Computed values

Q: What does r²SCAN give for vacant O site near the junction of SiO$_{2}$ with the (110) surface of Si (a-SiO$_{2}$, 3.5 Å from interface 1, 2-Si-bonded site, E$_{F}$ at Si VBM, chemical potential from the O$_{2}$ molecule) (remark: one site in one model; not converged with the cell's size; not checked against measurements)?
A: The formation energy (charge +2) is 8.73 eV.

Q: What does r²SCAN give for B4 Al$_{0.75}$Sc$_{0.25}$N with 2.08% P occupancy of the anion site (zero pressure, one Al$_{36}$Sc$_{12}$PN$_{47}$ SQS, single-domain state) (remark: the same calculation in r2SCAN+rVV10 missed its lab check)?
A: The piezoelectric constant d33 is 13.2 pm/V, the piezoelectric constant d31 is -4.8 pm/V, the piezoelectric constant d15 is -2.3 pm/V and the piezoelectric constant d33,f of a clamped film (along c) is 8.49 pm/V.

Task: estimate the ωB97X-D3(BJ) result for the gas-phase reaction CoCp2 + Si(OH)4 → Co(OSi(OH)3)Cp + CpH (second reactant: a molecular model of a silanol, in a model with no Si-H; surface modeled: silica).
Answer: activation entropy at 298 K and 1 bar (from separated reactants, doublet path) -177.0 J/(mol K) and zero-point contribution to the activation enthalpy (from separated reactants, doublet path) -4.4 kJ/mol

Task: estimate the ωB97M(2)//PBE0-D3(BJ) result for the gas-phase reaction Si(nPr)F3 → SiF3 + nPr.
Answer: bond dissociation enthalpy at 298 K 414.7 kJ/mol

Q: What does r2SCAN on r2SCAN+rVV10 geometries give for 2H-phase MoSe$_{2}$ (P63/mmc) with 2.08% N-for-Se substitution (dopant concentration 6.7×10²⁰ cm⁻³) (bulk layered compound, periodic impurities in the neutral charge state, lattice vectors from r2SCAN+rVV10 before doping, SOC off) (remark: not checked against measurements; its carriers are neither clearly free nor bound; the valence band edge is ill-defined)?
A: The calculated mean energy of the minority-spin impurity band in the gap (above the valence band edge) is 0.12 eV, the calculated bottom of the minority-spin impurity band in the gap (above the valence band edge) is 0.02 eV, the calculated top of the minority-spin impurity band in the gap (above the valence band edge) is 0.25 eV, the filling of the minority-spin impurity band in the gap is 17 %, the share on N of the minority-spin impurity band in the gap is 12 % and the share on N's neighbors of the minority-spin impurity band in the gap is 16 %.

Task: estimate the transition-state theory on rev-vdW-DF2//r2SCAN+rVV10 result for the reaction MoOCl4 → MoOCl3* + Cl* on bare Co(0001) (0.84 nm² cell, gas at 10 Pa) (remark: this method missed its lab check on sticking probabilities; a lower path may exist; its electronic state is in doubt; with estimated vibrations).
Answer: log10 of the reverse rate constant in s⁻¹ (250 °C) 6.1

Task: estimate the rev-vdW-DF2 result for pseudomorphic Ru on bare TaC(100) (remark: the same calculation in r2SCAN+rVV10 missed its lab check on wetting).
Answer: energy per atom to add monolayer 1 from the unstrained bulk metal (negative if it wets) 1.05 eV, energy per atom to add monolayer 2 from the unstrained bulk metal 0.53 eV, energy per atom to add monolayer 3 from the unstrained bulk metal 0.31 eV, change in surface energy from the first monolayer, against the bulk metal 1.70 J/m² and binding energy per atom of the first monolayer against free atoms (positive if bound) 6.11 eV

Q: What does RPBE at r2SCAN's lattice give for interstitial H next to interstitial N in diamond cubic Si in Fd-3m (charge 0, C1 symmetry, local vibrational mode: the 2nd highest of 4, a bend or wag of H across its bond to N) (remark: the structure may be metastable in r2SCAN)?
A: The harmonic wavenumber (64-site cell, one k-point) is 1180 cm-1.

Task: estimate the r²SCAN result for P42/nmc-phase HfO$_{2}$ with 3.12% Al and 3.12% Gd cation substitution, compensated by vacancies on 1.56% of the O sites (no applied stress, one SQS realization with cell contents Hf$_{30}$AlGdO$_{63}$) (remark: the same calculation in r2SCAN+rVV10 missed its lab check; the tetragonal cell is distorted, and is tetragonal only on average; linear only in small fields).
Answer: mean static permittivity (at fixed strain) 30.3, lowest principal static permittivity (at fixed strain) 19.0, middle principal static permittivity (at fixed strain) 34.6 and highest principal static permittivity (at fixed strain) 37.4

Task: estimate the rev-vdW-DF2//r2SCAN+rVV10 result for the reaction NMe3 → C3H8N* + H* (by C-H scission; NMe3 = trimethylamine) on bare Cu(111) (0.88 nm² cell) (remark: r2SCAN+rVV10 missed its lab check on barriers).
Answer: activation barrier (from the adsorbed state) 1.11 eV and transition-state energy (relative to the separated reactants) 0.31 eV

Task: estimate the ωB97M-V//ωB97X-D3(BJ) result for gaseous ReO2Cl (name: chlorodioxorhenium) (remark: not checked against measurements).
Answer: vertical ionization energy 10.08 eV, adiabatic ionization energy 9.93 eV, vertical electron affinity 2.27 eV and adiabatic electron affinity 2.53 eV

Task: estimate the r2SCAN+rVV10 result for 2,2,6,6-tetramethyl-3,5-heptanedione (enol) adsorbed on amorphous Si3N4 with 4.3 NH2 and 4.3 NH per nm² (0.43 intact molecules per nm²) (remark: one small patch, and a learned potential made the glass; the surface is metastable, as it has a lower form; at best metastable, as a reacted form is lower in r2SCAN+rVV10).
Answer: shortest nonbonded distance from adsorbate H to surface H 2.13 Å and largest change in O-H bond length on adsorption -0.013 Å